First-principles data

We ran HSE06@PBE on ordered Na0.5Li0.5S [P3m1, trigonal] (-0.75% isotropic strain within the (0001) plane) and found that its calculated lowest direct bandgap is 2.207 eV.